Simulation summary

crystal & symmetry & case & theory & result \\
\hline
rhombohedral CaLa2TiO6 & No. 146 & - & hybrid DFT (HSE06) & calculated band gap 5.20 eV \\
trigonal Ga5AlP4As2 & No. 156 & +2% strain applied along the [11-20] axis & PET-OMat-S (machine-learned potential) & energy relative to the unstrained cell 2.727 meV/atom; uniaxial stress, positive in tension 1.936 GPa \\
cubic Sc3GaPb & No. 221 & - & DFT (PBEsol) & lowest optical phonon at the zone centre (negative if imaginary) 60.91 cm⁻¹ \\
cubic MgHfAu2 & No. 225 & lattice fixed to that of MgHfPd2 & hybrid DFT (HSE06) & calculated band gap 0.00 eV \\
monoclinic SrCa2PbTeSe3 & No. 6 & - & r2SCAN-L & volume 29.6 Å³/atom \\
orthorhombic La2FeMo3C4 & No. 21 & - & DFT (r2SCAN) & formation energy 0.04 eV/atom \\
SrPd4O8 & R-3m & - & hybrid DFT (HSE06) & volume 15.1 Å³/atom \\
Au4Sn3GeAs4 & P1 & - & DFT (PBEsol) & transverse speed of sound in a polycrystal 1.730 km/s; elastic Debye temperature 201.2 K \\
orthorhombic Mg2Ni4As3P & No. 38 & - & DFT (PBEsol) & formation energy -0.40 eV/atom \\
rhombohedral LiOsF6 & No. 148 & - & DFT (r2SCAN) & net magnetic moment 0.38 μB/atom \\
B2NP & R3m & - & SevenNet-l3i5 (machine-learned potential) & shear modulus (Hill average) 115.8 GPa; Young's modulus (Hill average) 287.4 GPa; elastic constant C11 332.3 GPa; elastic constant C12 202.8 GPa; elastic constant C13 26.51 GPa; elastic constant C33 487.4 GPa \\
monoclinic Pt3Te2Se4 & No. 8 & - & optB88-vdW & formation energy -0.32 eV/atom \\